{"formula": "Ga₇N₂P₅", "sg": "R3m", "case": "+1.5% biaxial strain in the (0001) plane", "xc": "GGA-PBEsol", "strain-induced change in total energy [meV/atom]": 4.839, "average in-plane stress (σxx + σyy)/2 (tensile > 0) [GPa]": 2.926}
{"formula": "SnPtSe₄", "case": "2D form, -2% biaxial strain in its plane", "xc": "PET-MAD-S 1.6 (machine-learned potential)", "strain-induced change in total energy [meV/atom]": 9.248, "mean in-plane 2D stress (positive = tensile) [N/m]": -1.830}
{"formula": "MgZn3O4", "sg": "R3m", "case": "-1.5% biaxial strain in the (10-10) plane", "xc": "PET-OMAD-S (machine-learned potential)", "strain-induced change in total energy [meV/atom]": 3.047, "average in-plane stress (σxx + σyy)/2 (tensile > 0) [GPa]": -2.704}
{"formula": "CoFe", "sg": "P6̄m2", "case": "+4.5% shear strain between [0001] and [11-20]", "xc": "MEAM (force field)", "remark": "not the ground state", "strain-induced change in total energy [meV/atom]": 4.902, "shear stress component [GPa]": 3.002}
{"formula": "K₂TiF₆", "sg": "P3̄m1", "case": "+4.5% shear strain between [11-20] and [1-100]", "xc": "GGA-PBEsol", "strain-induced change in total energy [meV/atom]": 1.687, "shear stress component [GPa]": 0.812}
{"formula": "ordered Si₀.₀₆₂₅Ge₀.₉₃₇₅", "sg": "P3m1", "case": "+2% biaxial strain in the (0001) plane", "xc": "SevenNet-l3i5 (machine-learned potential)", "strain-induced change in total energy [meV/atom]": 6.288, "average in-plane stress (σxx + σyy)/2 (tensile > 0) [GPa]": 2.058}
{"formula": "Mg5ZnO6", "sg": "C2/m", "case": "-3.6% uniaxial strain along [100]", "xc": "rigid-ion Morse (force field)", "strain-induced change in total energy [meV/atom]": 10.91, "tension-positive uniaxial stress [GPa]": -10.84}
{"formula": "ordered W₀.₅Mo₀.₅O₃", "sg": "P4mm", "case": "+1% biaxial strain in the (001) plane", "xc": "DFT-LDA", "strain-induced change in total energy [meV/atom]": 4.070, "average in-plane stress (σxx + σyy)/2 (tensile > 0) [GPa]": 4.615}
{"formula": "parascandolaite (KMgF₃)", "case": "+1% biaxial strain in the (110) plane", "xc": "GGA-PBE", "strain-induced change in total energy [meV/atom]": 0.787, "average in-plane stress (σxx + σyy)/2 (tensile > 0) [GPa]": 1.361}
{"formula": "Zn2SSe", "sg": "P-4m2", "case": "-1.2% uniaxial strain along [001]", "xc": "PBEsol+U", "strain-induced change in total energy [meV/atom]": 0.636, "tension-positive uniaxial stress [GPa]": -0.533}
{"formula": "spinel CoCr₂O₄", "case": "-0.8% biaxial strain in the (001) plane", "xc": "MACE-MPA-0 (machine-learned potential)", "strain-induced change in total energy [meV/atom]": 0.972, "average in-plane stress (σxx + σyy)/2 (tensile > 0) [GPa]": -1.810}
{"formula": "Ga₂AlSbAs₂", "sg": "P3m1", "case": "-2% uniaxial strain along [11-20]", "xc": "GGA-PBE", "strain-induced change in total energy [meV/atom]": 2.613, "tension-positive uniaxial stress [GPa]": -1.738}
{"formula": "NaLiTaNbO6", "sg": "R3", "case": "+3% biaxial strain in the (11-20) plane", "xc": "PET-OMAD-S (machine-learned potential)", "strain-induced change in total energy [meV/atom]": 12.94, "average in-plane stress (σxx + σyy)/2 (tensile > 0) [GPa]": 5.640}
{"formula": "rutile SnO₂", "sg": "P4₂/mnm", "case": "+2% biaxial strain in the (110) plane", "xc": "r2SCAN+SOC", "strain-induced change in total energy [meV/atom]": 15.57, "average in-plane stress (σxx + σyy)/2 (tensile > 0) [GPa]": 9.892}
{"formula": "Ta₅NbN₆", "sg": "Cm", "case": "-2% uniaxial strain along [010]", "xc": "GGA-PBE", "strain-induced change in total energy [meV/atom]": 8.715, "tension-positive uniaxial stress [GPa]": -11.90}
{"formula": "BaSr₂Ti₃O₉", "sg": "P3̄m1", "case": "+2.25% biaxial strain in the (0001) plane", "xc": "r²SCAN", "strain-induced change in total energy [meV/atom]": 14.15, "average in-plane stress (σxx + σyy)/2 (tensile > 0) [GPa]": 8.273}
{"formula": "MoV₃Se₈", "sg": "C2/m", "case": "-0.8% biaxial strain in the (001) plane", "xc": "PET-OMat-S (machine-learned potential)", "strain-induced change in total energy [meV/atom]": 1.133, "average in-plane stress (σxx + σyy)/2 (tensile > 0) [GPa]": -1.204}
{"formula": "BiSb₃S₂Te₄", "sg": "Cm", "case": "+0.8% uniaxial strain along [100]", "xc": "PET-MAD-S 1.6+D3(BJ) (machine-learned potential)", "strain-induced change in total energy [meV/atom]": 0.163, "tension-positive uniaxial stress [GPa]": 0.214}
{"formula": "CdZnSnO₄", "sg": "Pmma", "case": "+1.5% uniaxial strain along [001]", "xc": "GGA-PBEsol", "strain-induced change in total energy [meV/atom]": 0.996, "tension-positive uniaxial stress [GPa]": 1.732}
{"formula": "alpha-Si₃N₄", "case": "+1.5% shear strain between [1-100] and [0001]", "xc": "PET-OMat-S (machine-learned potential)", "strain-induced change in total energy [meV/atom]": 0.875, "shear stress component [GPa]": 1.796}
{"formula": "cubic SrTiO3", "sg": "Pm-3m", "case": "+1% biaxial strain in the (001) plane", "xc": "r²SCAN", "strain-induced change in total energy [meV/atom]": 2.624, "average in-plane stress (σxx + σyy)/2 (tensile > 0) [GPa]": 3.767}
{"formula": "Sn4SiGe3", "sg": "P3m1", "case": "+3% biaxial strain in the (0001) plane", "xc": "r²SCAN", "remark": "doubtful", "strain-induced change in total energy [meV/atom]": 19.42}
{"formula": "NaLiSb2Se4", "sg": "Pmm2", "case": "+2% uniaxial strain along [001]", "xc": "r²SCAN", "strain-induced change in total energy [meV/atom]": 0.966, "tension-positive uniaxial stress [GPa]": 0.601}
{"formula": "ordered In₀.₅Ga₀.₅Se", "case": "2D form, -1.5% biaxial strain in its plane", "xc": "GGA-PBE", "strain-induced change in total energy [meV/atom]": 3.953, "mean in-plane 2D stress (positive = tensile) [N/m]": -1.173}